At the r2SCAN+rVV10 level, NbSb2 (niobium diantimonide) [C2/m] shows a density ρ of 8.22 g/cm³, an energy of cohesion of 4.46 eV/atom and a density of states at the Fermi level of 0.119 per eV per atom. As measured, NbSb2 (C2/m) has a density of 8.22 g/cm³ (monoclinic).